DFT results

| Formula | Symmetry | System | Method | Remark | Result | measured |
|---|---|---|---|---|---|---|
| GaSb | F-43m, cubic | cell parameters taken from InSb | DFT (LDA) | doubtful | arithmetic mean of the Voigt and Reuss shear moduli 23.90 GPa; aggregate Young's modulus Y (VRH) 50.09 GPa; C11 44.45 GPa; C12 5.49 GPa; C44 27.40 GPa; ν_H 0.048 | unstrained GaSb (phase not stated): shear modulus 34.2 GPa (isotropic average); unstrained GaSb (sphalerite, F-43m): Young's modulus 76 GPa, Poisson's ratio 0.3 |
| CdZnS2 | P-4m2, tetragonal | - | HSEsol | - | theoretical E_gap 2.47 eV | - |